Simulation summary

According to rev-vdW-DF2, an ordered monolayer of the carboxylic acid C7H6O2 (R-COOH → RCOO* + ½ H2, R = phenyl) on bare Pd(111) (4.36 molecules per nm², 2 per cell) (remark: not checked against measurements; r2SCAN+rVV10's magnetism here may be an artefact) has a reaction energy per molecule (from the uncoated surface and the gas, negative if favourable) of -0.61 eV, a reaction energy per area (from the uncoated surface and the gas, negative if favourable) of -2.7 eV/nm² and a work function of the uncoated surface of 5.57 eV.